Calculated properties

rutile iridium oxide, uniaxial strain ε = -1% along [100] by HSE06 → density of states within about 0.2 eV of the Fermi level 0.374 states/eV per atom, energy relative to the unstrained cell 0.404 meV/atom, uniaxial stress, positive in tension -1.227 GPa
Mo₂TiHf (space group P4/mmm, tetragonal) by OFR2 → density of states within about 0.2 eV of the Fermi level 1.655 states/eV per atom, mean Fermi velocity 3.756 10⁵ m/s
BaLiSn (space group P63/mmc) by GGA-PBEsol → density of states within about 0.2 eV of the Fermi level 1.137 states/eV per atom, shear modulus (Hill average) 10.06 GPa, Young's modulus (Hill average) 26.34 GPa, elastic constant C11 57.03 GPa, elastic constant C12 18.89 GPa, elastic constant C13 17.37 GPa
PdPtMg₂ (space group I4/mmm, tetragonal) by HSE12s → density of states within about 0.2 eV of the Fermi level 0.215 states/eV per atom, mean Fermi velocity 11.02 10⁵ m/s